Relaxed structures from a DFT study of Mn substituting for Al at the coincidence interface of Al3Sc(111) with Ti(0001)

They can include metastable forms and reference structures, such as a clean host or a free molecule. Learned potentials proposed many of the starting structures, and made any amorphous part.

A periodic cell (Al53MnSc18Ti48, net moment 3.8 μB), relaxed in r2SCAN with the first 24 atoms held:
120
Lattice="8.6688 5.0049 0 -8.6688 5.0049 0 -2.8896 1.6683 23.6332" pbc="T T T"
Ti -2.883 1.686 19.965
Ti -1.45 4.169 19.965
Ti -8.686 6.691 19.965
Ti -5.773 6.691 19.965
Ti -2.906 6.691 19.965
Ti 0.006 6.691 19.965
Ti 2.873 6.691 19.965
Ti -4.34 9.174 19.965
Ti 1.44 9.174 19.965
Ti -4.34 4.182 20.167
Ti 1.44 4.182 20.167
Ti -1.45 9.187 20.167
Al -2.848 3.321 22.355
Al -0.052 3.321 22.355
Al -10.119 5.904 22.355
Al -4.34 5.904 22.355
Al 1.44 5.904 22.355
Al -5.738 8.326 22.355
Al -2.941 8.326 22.355
Al 0.041 8.326 22.355
Al 2.838 8.326 22.355
Sc -7.229 5.851 22.47
Sc -1.45 5.851 22.47
Sc 4.329 5.851 22.47
Sc -1.451 2.514 1.15
Al 1.44 2.49 1.119
Al -8.659 5.024 1.124
Al -5.802 5.025 1.121
Al -2.88 5.026 1.123
Al -0.025 5.027 1.12
Al 2.903 5.027 1.121
Al 5.758 5.027 1.121
Sc -4.339 7.518 1.147
Al -1.45 7.498 1.122
Al 4.33 7.5 1.123
Sc 1.438 7.518 1.15
Al -1.451 0.847 3.513
Al -5.785 3.349 3.512
Al -2.889 3.349 3.52
Al -0.012 3.346 3.517
Al 2.893 3.343 3.508
Sc -7.231 5.849 3.491
Sc -1.449 5.85 3.496
Al -4.338 5.852 3.513
Al 1.438 5.858 3.516
Sc 4.329 5.853 3.491
Al -0.003 8.347 3.52
Al -2.895 8.351 3.514
Al -2.888 1.687 5.866
Al -0.009 1.685 5.872
Al -7.231 4.174 5.865
Sc -4.338 4.184 5.894
Al -1.425 4.197 5.917
Sc 1.462 4.17 5.857
Al 4.332 4.178 5.871
Al -5.779 6.686 5.872
Al -2.899 6.687 5.87
Al -0.004 6.657 5.916
Al 2.879 6.686 5.872
Sc -1.45 9.188 5.894
Sc -1.471 2.48 8.241
Sc -4.342 7.522 8.232
Sc 1.46 7.557 8.241
Al -4.339 2.54 8.262
Al 1.415 2.575 8.26
Al -5.756 5.022 8.26
Al -2.87 5.007 8.257
Mn 0.003 5.015 8.284
Al 2.822 5.012 8.259
Al 5.784 4.992 8.26
Al -1.428 7.506 8.257
Al -0.024 10.011 8.261
Sc -7.232 5.85 10.541
Sc 4.33 5.856 10.541
Al 0.03 3.39 10.624
Al 1.422 5.801 10.623
Sc -1.462 5.859 10.567
Al -5.736 3.377 10.663
Al -2.94 3.378 10.657
Al 2.842 3.373 10.654
Al -4.342 5.805 10.653
Al 7.219 5.797 10.665
Al -2.854 8.38 10.653
Al -0.053 8.379 10.657
Ti -1.448 2.517 12.839
Ti 1.438 7.515 12.837
Ti -4.343 7.521 12.854
Ti -5.777 5.013 13.049
Ti -2.911 5.007 13.049
Ti 2.866 5.016 13.035
Ti -7.237 7.535 13.035
Ti -1.449 7.54 13.046
Ti -4.341 2.525 13.054
Ti -8.683 5.013 13.057
Ti -0.001 5.014 13.056
Ti -2.888 10.017 13.051
Ti -2.868 1.698 15.27
Ti -1.456 4.154 15.27
Ti -8.698 6.709 15.267
Ti -5.767 6.702 15.267
Ti -2.92 6.703 15.265
Ti 0.016 6.708 15.269
Ti 2.854 6.698 15.266
Ti -4.344 9.165 15.267
Ti 1.441 9.157 15.269
Ti -4.343 4.189 15.381
Ti 1.441 4.185 15.373
Ti -1.454 9.192 15.381
Ti -1.452 2.512 17.634
Ti -4.341 7.517 17.632
Ti 1.438 7.517 17.634
Ti -4.342 2.543 17.745
Ti -5.761 5.001 17.747
Ti -2.921 5.002 17.745
Ti 0.02 5 17.745
Ti 2.858 5 17.743
Ti -7.231 7.549 17.744
Ti -1.452 7.548 17.745
Ti -2.872 10.006 17.747
Ti -0.031 10.006 17.745

A periodic cell (Al53MnSc18Ti48, net moment 3.2 μB), relaxed in r2SCAN with the first 24 atoms held:
120
Lattice="8.6688 5.0049 0 -8.6688 5.0049 0 -2.8896 1.6683 23.6332" pbc="T T T"
Ti -2.883 1.686 19.965
Ti -1.45 4.169 19.965
Ti -8.686 6.691 19.965
Ti -5.773 6.691 19.965
Ti -2.906 6.691 19.965
Ti 0.006 6.691 19.965
Ti 2.873 6.691 19.965
Ti -4.34 9.174 19.965
Ti 1.44 9.174 19.965
Ti -4.34 4.182 20.167
Ti 1.44 4.182 20.167
Ti -1.45 9.187 20.167
Al -2.848 3.321 22.355
Al -0.052 3.321 22.355
Al -10.119 5.904 22.355
Al -4.34 5.904 22.355
Al 1.44 5.904 22.355
Al -5.738 8.326 22.355
Al -2.941 8.326 22.355
Al 0.041 8.326 22.355
Al 2.838 8.326 22.355
Sc -7.229 5.851 22.47
Sc -1.45 5.851 22.47
Sc 4.329 5.851 22.47
Sc -1.452 2.514 1.147
Al 1.438 2.492 1.12
Al -8.659 5.027 1.121
Al -5.803 5.027 1.121
Al -2.88 5.027 1.121
Al -0.024 5.027 1.12
Al 2.9 5.027 1.121
Al 5.756 5.027 1.121
Sc -4.341 7.519 1.147
Al -1.452 7.498 1.119
Sc 1.438 7.519 1.147
Al 4.328 7.497 1.12
Al -1.453 0.851 3.513
Al -5.789 3.348 3.514
Al -2.895 3.347 3.512
Al -0.011 3.348 3.514
Al 2.885 3.348 3.514
Sc -7.233 5.853 3.491
Al -4.342 5.855 3.512
Sc -1.452 5.852 3.486
Al 1.437 5.856 3.513
Sc 4.326 5.852 3.491
Al -2.899 8.353 3.512
Al -0.004 8.353 3.513
Al -2.892 1.685 5.869
Al -0.008 1.686 5.874
Al -7.232 4.179 5.869
Sc -4.343 4.184 5.891
Al -1.454 4.179 5.866
Sc 1.436 4.185 5.886
Al 4.326 4.183 5.871
Al -5.786 6.689 5.871
Al -2.899 6.688 5.861
Al -0.004 6.691 5.866
Al 2.879 6.685 5.874
Sc -1.452 9.191 5.891
Sc -1.451 2.517 8.236
Al 0.006 5.011 8.245
Sc -4.33 7.516 8.213
Sc 1.439 7.521 8.237
Al -4.343 2.534 8.254
Al 1.456 2.551 8.291
Al -5.768 5.011 8.261
Al -2.914 5.008 8.261
Al 2.864 4.987 8.29
Al 5.789 5.007 8.261
Al -1.451 7.545 8.261
Al -0.021 10.018 8.254
Sc -1.436 5.846 10.54
Al 0.085 3.373 10.643
Sc -7.247 5.836 10.553
Al 1.465 5.763 10.643
Sc 4.335 5.878 10.553
Al -5.731 3.389 10.653
Al -2.94 3.392 10.654
Mn 2.871 3.358 10.688
Al -4.348 5.845 10.665
Al 7.212 5.788 10.652
Al -2.892 8.367 10.665
Al -0.064 8.374 10.655
Ti -1.439 2.508 12.83
Ti 1.451 7.512 12.831
Ti -4.329 7.513 12.896
Ti -4.333 2.535 13.05
Ti -5.766 5.016 13.044
Ti 0.043 4.989 13.022
Ti -2.884 10.007 13.044
Ti -0.019 10.007 13.05
Ti -2.884 5.014 13.053
Ti 2.894 5.009 13.053
Ti -7.218 7.515 13.054
Ti -1.441 7.514 13.053
Ti -2.862 1.692 15.262
Ti -1.431 4.15 15.256
Ti -8.695 6.692 15.271
Ti -5.762 6.69 15.289
Ti -2.901 6.691 15.285
Ti 0.032 6.687 15.257
Ti 2.869 6.703 15.27
Ti -4.33 9.167 15.289
Ti 1.448 9.154 15.261
Ti -4.329 4.186 15.375
Ti 1.453 4.177 15.388
Ti -1.445 9.181 15.375
Ti -1.448 2.511 17.632
Ti -4.337 7.515 17.643
Ti 1.44 7.514 17.632
Ti -4.338 2.538 17.745
Ti -5.757 4.995 17.745
Ti -2.916 4.996 17.747
Ti 0.02 5 17.743
Ti 2.861 5 17.748
Ti -7.228 7.546 17.749
Ti -1.445 7.546 17.747
Ti -2.864 10.005 17.745
Ti -0.025 10.005 17.744

A slab (Al53MnSc18Ti48, net moment 17 μB), relaxed in r2SCAN with the first 24 atoms held:
120
Lattice="8.6688 5.0049 0 -8.6688 5.0049 0 0 0 34.34" pbc="T T F"
Ti -2.883 1.686 13.433
Ti -0.016 1.686 13.433
Ti 2.897 1.686 13.433
Ti -1.449 4.169 13.433
Ti 4.33 4.169 13.433
Ti -2.906 6.691 13.433
Ti 0.007 6.691 13.433
Ti 2.873 6.691 13.433
Ti 1.44 9.174 13.433
Ti -4.339 4.182 13.634
Ti 1.44 4.182 13.634
Ti 7.22 4.182 13.634
Al -1.449 0.899 15.823
Al -2.848 3.321 15.823
Al -0.051 3.321 15.823
Al 2.932 3.321 15.823
Al 5.728 3.321 15.823
Al -4.339 5.904 15.823
Al 1.44 5.904 15.823
Al 0.042 8.326 15.823
Al 2.839 8.326 15.823
Sc 1.44 0.845 15.938
Sc -1.449 5.85 15.938
Sc 4.33 5.85 15.938
Ti -0.008 0.007 6.524
Ti -4.338 2.518 6.524
Ti -1.449 2.512 6.496
Ti 1.441 2.518 6.524
Ti 4.331 2.512 6.495
Ti -5.779 5.012 6.525
Ti -2.898 5.012 6.524
Ti 0 5.012 6.525
Ti 2.881 5.012 6.524
Ti 5.78 5.012 6.524
Ti -1.449 7.523 6.524
Ti 1.441 7.517 6.496
Ti -2.892 1.68 8.725
Ti -0.006 1.68 8.725
Ti 2.888 1.681 8.725
Ti -7.228 4.178 8.725
Ti -1.449 4.178 8.725
Ti 4.33 4.178 8.725
Ti -2.895 6.685 8.725
Ti -0.002 6.685 8.725
Ti 2.884 6.685 8.725
Ti -4.339 4.182 8.771
Ti 1.441 4.182 8.771
Ti 7.22 4.182 8.771
Ti -1.448 2.512 11.13
Ti 4.331 2.512 11.129
Ti 1.441 7.517 11.129
Ti -4.338 2.548 11.215
Ti 1.441 2.548 11.215
Ti -5.752 4.996 11.216
Ti -2.924 4.996 11.216
Ti 0.027 4.997 11.216
Ti 2.855 4.996 11.216
Ti 5.806 4.997 11.216
Ti 8.634 4.996 11.216
Ti -1.448 7.553 11.216
Al -2.878 1.689 18.223
Al -0.02 1.689 18.222
Al 2.903 1.69 18.223
Al -1.449 4.158 18.219
Sc 1.443 4.181 18.248
Al 4.331 4.161 18.222
Al -2.911 6.696 18.223
Al 0.016 6.697 18.22
Al 2.87 6.695 18.222
Al 1.441 9.167 18.222
Sc -4.339 4.183 18.251
Sc 7.22 4.182 18.251
Al -0.003 0.014 20.614
Al -4.338 2.516 20.613
Sc -1.45 2.514 20.589
Al 1.443 2.519 20.617
Sc 4.332 2.515 20.594
Al -5.777 5.02 20.622
Al -2.9 5.016 20.618
Al 0.004 5.014 20.608
Al 2.886 5.016 20.617
Al 5.777 5.012 20.622
Al -1.451 7.528 20.617
Sc 1.441 7.522 20.588
Sc -1.429 5.843 22.942
Al -1.45 0.845 22.971
Sc 1.443 0.852 22.979
Al -5.78 3.354 22.971
Al -2.893 3.356 22.977
Al -0.001 3.351 22.977
Al 2.886 3.352 22.981
Al -4.316 5.871 23.023
Al 1.444 5.851 22.977
Sc 4.331 5.852 22.98
Al -2.897 8.329 23.023
Al -0.006 8.355 22.977
Sc -4.361 4.153 25.323
Sc 1.433 4.192 25.321
Sc 7.24 4.225 25.323
Al 0.032 1.687 25.367
Al -7.229 4.222 25.363
Al 4.348 4.179 25.383
Al -1.477 4.258 25.358
Al -5.766 6.679 25.384
Mn -2.893 6.691 25.398
Al -0.076 6.682 25.359
Al 2.9 6.658 25.367
Al 5.745 6.673 25.367
Sc -1.458 2.527 27.642
Sc 1.43 7.532 27.642
Sc 4.298 2.539 27.744
Al 0.012 0.042 27.817
Al 1.414 2.494 27.827
Al -5.827 5.044 27.831
Al -0.041 5.045 27.805
Al -2.875 5.056 27.757
Al 2.898 5.061 27.822
Al 5.735 5.051 27.828
Al -1.467 7.495 27.757
Al 4.318 7.501 27.818

A slab (Al53MnSc18Ti48, net moment 17 μB), relaxed in r2SCAN with the first 24 atoms held:
120
Lattice="8.6688 5.0049 0 -8.6688 5.0049 0 0 0 34.34" pbc="T T F"
Ti -2.883 1.686 13.433
Ti -0.016 1.686 13.433
Ti 2.897 1.686 13.433
Ti -1.449 4.169 13.433
Ti 4.33 4.169 13.433
Ti -2.906 6.691 13.433
Ti 0.007 6.691 13.433
Ti 2.873 6.691 13.433
Ti 1.44 9.174 13.433
Ti -4.339 4.182 13.634
Ti 1.44 4.182 13.634
Ti 7.22 4.182 13.634
Al -1.449 0.899 15.823
Al -2.848 3.321 15.823
Al -0.051 3.321 15.823
Al 2.932 3.321 15.823
Al 5.728 3.321 15.823
Al -4.339 5.904 15.823
Al 1.44 5.904 15.823
Al 0.042 8.326 15.823
Al 2.839 8.326 15.823
Sc 1.44 0.845 15.938
Sc -1.449 5.85 15.938
Sc 4.33 5.85 15.938
Ti -0.008 0.005 6.525
Ti -4.338 2.516 6.524
Ti -1.448 2.51 6.496
Ti 1.441 2.516 6.524
Ti 4.331 2.51 6.495
Ti -5.778 5.01 6.525
Ti -2.897 5.01 6.525
Ti 0.001 5.01 6.525
Ti 2.882 5.01 6.525
Ti 5.78 5.01 6.525
Ti -1.448 7.521 6.524
Ti 1.441 7.515 6.496
Ti -2.891 1.679 8.725
Ti -0.006 1.678 8.725
Ti 2.888 1.679 8.725
Ti -7.228 4.177 8.726
Ti -1.449 4.177 8.725
Ti 4.331 4.177 8.726
Ti -2.895 6.684 8.724
Ti -0.002 6.684 8.725
Ti 2.884 6.684 8.725
Ti -4.338 4.18 8.771
Ti 1.441 4.181 8.771
Ti 7.22 4.181 8.771
Ti -1.448 2.511 11.129
Ti 4.331 2.512 11.129
Ti 1.441 7.516 11.129
Ti -4.338 2.547 11.215
Ti 1.441 2.548 11.215
Ti -5.752 4.996 11.215
Ti -2.924 4.996 11.215
Ti 0.028 4.996 11.215
Ti 2.855 4.996 11.215
Ti 5.807 4.996 11.215
Ti 8.634 4.996 11.215
Ti -1.448 7.552 11.215
Al -2.879 1.692 18.222
Al -0.023 1.692 18.222
Al 2.901 1.692 18.222
Sc -4.34 4.183 18.249
Al -1.451 4.162 18.221
Al 4.329 4.162 18.221
Sc 7.219 4.184 18.248
Al -2.912 6.696 18.223
Al 0.011 6.697 18.222
Al 2.867 6.696 18.222
Al 1.438 9.167 18.221
Sc 1.439 4.183 18.253
Al -0.01 0.014 20.617
Al -4.341 2.523 20.617
Sc -1.452 2.52 20.589
Al 1.436 2.522 20.618
Sc 4.326 2.519 20.589
Al -5.784 5.02 20.617
Al -2.9 5.02 20.618
Al -0.007 5.021 20.62
Al 2.879 5.02 20.619
Al 5.774 5.02 20.616
Al -1.452 7.527 20.617
Sc 1.437 7.523 20.59
Al -1.454 0.851 22.976
Sc 1.434 0.852 22.98
Al -5.788 3.356 22.976
Al -2.898 3.357 22.979
Al -0.012 3.355 22.979
Al 2.883 3.354 22.98
Al 5.771 3.359 22.974
Al -4.346 5.855 22.975
Sc -1.455 5.86 22.985
Al 1.435 5.86 22.98
Sc 4.325 5.861 22.98
Al -0.009 8.359 22.979
Sc -4.351 4.195 25.321
Sc 1.432 4.192 25.322
Sc 7.208 4.195 25.32
Al 0.007 1.673 25.368
Al 2.853 1.673 25.373
Al -7.238 4.222 25.369
Al -1.456 4.217 25.39
Al 4.323 4.224 25.373
Al -2.882 6.682 25.371
Al -0.031 6.681 25.393
Al 2.903 6.685 25.37
Al 5.742 6.681 25.371
Sc -1.47 2.499 27.672
Sc 4.329 2.52 27.663
Mn -0.033 5.04 27.749
Sc 1.45 7.555 27.674
Al 0.017 0.029 27.826
Al 1.425 2.474 27.792
Al -2.863 5.029 27.811
Al 5.735 5.027 27.832
Al -5.808 5.055 27.833
Al 2.917 5.062 27.793
Al -1.441 7.498 27.813
Al 4.332 7.502 27.826
